Task: estimate the r2SCAN result for Ga_In in AsInS4 [I-4] (site fraction 1/5).
Answer: theoretical largest Eg near the Fermi energy 2.243 eV and theoretical ε(lowest unoccupied) − ε(highest occupied) 2.243 eV

Task: estimate the HISS result for Ag2SnTe3(1 0 0) surface [Cmc21] (film thickness 13.5 Å).
Answer: ionization potential (IP) 5.5 eV

Task: estimate the OFR2 result for Ge_Al in AlC2Ta [P3m1] (site fraction 1/9).
Answer: electronic density of states near the Fermi level (within about 0.4 eV) 0.203 states/eV per atom

Task: estimate the HSE06 result for GeNiY [Pnma].
Answer: electronic density of states near the Fermi level (within about 0.4 eV) 0.422 states/eV per atom

Task: estimate the HSE06 result for a (110) film of Ge3Ti2Zn (slab thickness of about 8 Å, indexed in the ordered cell, Ti atoms nearest the surface replaced with Hf).
Answer: E_vac − EF 4.0 eV

Task: estimate the r2SCAN+rVV10 result for Al_Ir in tetragonal IrV (site fraction 1/16).
Answer: substitutional energy 0.0 eV

Task: estimate the PBEsol result for P_O in rutile O2Sn (6.25% P doping).
Answer: theoretical ε(lowest unoccupied) − ε(highest occupied) 0.000 eV

Task: estimate the PBEsol+D3 result for neutral Rb_Cs in Cs2F6GaRb [Fm-3m] (40-atom supercell).
Answer: theoretical largest Eg near the Fermi energy 6.076 eV and theoretical ε(lowest unoccupied) − ε(highest occupied) 6.076 eV

Task: estimate the r2SCAN result for Pb substituting for P in a sheet of LiAlP2S6 (1 in 8).
Answer: CBM depth below vacuum 6.2 eV

Q: What does rVV10 give for Te substituting for Ge in orthorhombic CuGeO3 [Pmma] (1 in 6) (remark: not the ground state)?
A: The net spin magnetic moment per cell is 5.999 μ_B and the largest local magnetic moment (spin contribution) is 0.640 μ_B.

Task: estimate the HISS result for Pt2Ru [I4/mmm].
Answer: electronic density of states near the Fermi level (within about 0.4 eV) 0.800 states/eV per atom

Task: estimate the optB88-vdW result for B11 TiAu [P4/nmm].
Answer: electronic density of states near the Fermi level (within about 0.4 eV) 0.601 states/eV per atom

Q: What does r2SCAN+D3(BJ)-ATM give for neutral Al_In (site 2 of 4) in Al2AsIn2N3 [Pm] (32-atom supercell, referenced to the pure elements)?
A: The E_form is -2.0 eV.

Q: What does HSE06 give for Sb_Te (next to 3 Cd and 1 Mg) in Cd3Mg3S4Te2 [P3m1] (site fraction 1/8) (remark: doubtful)?
A: The theoretical largest Eg near the Fermi energy is 0.228 eV, the net spin magnetic moment per cell is 0.000 μ_B and the largest local magnetic moment (spin contribution) is 0.000 μ_B.

Q: What does HSE12 give for Zn_Al (site 2 of 7) in Al11Hf5 [P4mm] (site fraction 1/22)?
A: The electronic density of states near the Fermi level (within about 0.4 eV) is 0.262 states/eV per atom.

Q: What does r2SCAN give for neutral Hg_Te (site 3 of 3) in Hg7STe6 [I-4m2] (28-atom supercell) (remark: doubtful: the moment doesn't fit the electron count, so bands are partly filled on this k-mesh)?
A: The theoretical ε(lowest unoccupied) − ε(highest occupied) is 0.000 eV.

Task: estimate the r2SCAN result for AlRu4Ta3 [R-3m].
Answer: electronic density of states near the Fermi level (within about 0.4 eV) 0.743 states/eV per atom

Task: estimate the r2SCAN result for Sc_Sr in tetragonal perovskite HfO3Sr (site fraction 1/6).
Answer: a 5.694 Å, lattice parameter c 8.286 Å and atomic volume change ΔΩ/Ω0 -1.804 %

Task: estimate the PET-OMat-S (machine-learned potential) result for Pd substituting for Rh in TiRh3 [Pm-3m] (1 in 24).
Answer: substitutional energy 0.1 eV

Q: What does HSE12 give for Br6Ca2Pb(10-10) surface [P-31m] (film thickness 12.6 Å)?
A: The ionization potential (IP) is 7.3 eV.

Q: What does HSE06 give for O_N (site 2 of 4) in Al5Ga2N7 [Imm2] (14.3% O doping) (remark: doubtful: the cells may differ in a second way, such as a distortion that only some of them made, so their differences needn't come from the stated change)?
A: The theoretical largest Eg near the Fermi energy is 3.283 eV and the theoretical ε(lowest unoccupied) − ε(highest occupied) is 0.000 eV.

Q: What does HSE06 give for GeOZr3(1 0 0) surface [Cmcm] (film thickness 5.3 Å)?
A: The theoretical energy band gap is 0.0 eV.

Q: What does HISS+SOC give for a (100) film of NbNiAs (about 9 Å thick, with Sb for the outermost As)?
A: The E_vac − EF is 5.0 eV.

Task: estimate the r2SCAN result for CCo8N3 [C2/m].
Answer: crystallographic density Dx 8.117 g/cm^3, mean nearest-neighbour distance 1.867 Å, a 8.515 Å, cell length b 5.630 Å, lattice parameter c 6.156 Å and β (conventional cell) 133.2 deg

Task: estimate the r2SCAN result for K_La in BCo2LaP [I4mm] (site fraction 1/5).
Answer: a 3.630 Å, lattice parameter c 11.07 Å, mean dopant–neighbour distance over the 22 closest atoms 3.337 Å and atomic volume change ΔΩ/Ω0 0.722 %

Q: What does MACE-MPA-0 (machine-learned potential) give for the (001) surface of CaRhSn2 [Cmcm] (11.2 Å film)?
A: The surface energy σ is 0.8 J/m^2.

Q: What does r2SCAN give for CsTiO6I [P312]?
A: The ΔEf is -1.7 eV per atom.

Task: estimate the r2SCAN result for In2Au2Sn [P21/m].
Answer: electronic density of states near the Fermi level (within about 0.2 eV) 0.317 states/eV per atom

Q: What does r2SCAN give for GeSnTe2(1 0 0) surface [Fdd2] (film thickness 10.8 Å)?
A: The ionization potential (IP) is 4.7 eV.

Q: What does PBEsol give for Al5P3Sb2(1 0 0) surface [Imm2] (film thickness 6.1 Å)?
A: The ionization potential (IP) is 5.2 eV.

Q: What does PBEsol give for As_Mn in MnN [I4/mmm] (site fraction 1/16)?
A: The a is 2.913 Å, the lattice parameter c is 4.067 Å, the mean dopant–neighbour distance over the 6 closest atoms is 2.012 Å and the atomic volume change ΔΩ/Ω0 is 1.372 %.

Q: What does optPBE-vdW give for neutral Pd_Au in AuPd2Sn [P4/mmm] (32-atom supercell, referenced to the pure elements) (remark: doubtful: it includes the strain energy of another functional's geometry)?
A: The E_form is -0.8 eV.